We ran CHGNet 0.3.0 (machine-learned potential) on tetragonal Ba<sub>2</sub>FeNbO<sub>6</sub> (barium iron niobium oxide) in P4/mmm (remark: not the ground state) and found that its C44 is 57.84 GPa, its Poisson's ratio (Voigt–Reuss–Hill average) is 0.293, its polycrystalline longitudinal elastic wave velocity v<sub>l</sub> is 5.880 km s⁻¹, its polycrystalline shear wave velocity is 3.183 km s⁻¹ and its Debye temperature derived from elastic moduli is 438.6 K.